First-principles data

With r²SCAN+rVV10, we obtain for a Zr atom (in C11H24N3Zr; bonded to 3 N and 5 C, and to O of the surface) of reacted ZrCp(NMe2)3 (turned into C11H24N3Zr (with H from the slab, on O)) on dimerized (100) face of Si0.5Ge0.5, each dimer carrying OH on its silicon atom and H on its germanium atom, with the OH groups zigzagging from side to side along the row (coverage 0.82 per nm²) (remark: one random arrangement of the alloy; other products may be lower) a Zr-N bond length (min) of 2.09 Å, a d_max(Zr–N) of 2.43 Å, a Zr-C bond length (min) of 2.53 Å, a d_max(Zr–C) of 2.59 Å, a bond length between adsorbate Zr and surface O of 2.08 Å and a height relative to the topmost heavy atom of the surface before adsorption of 2.1 Å.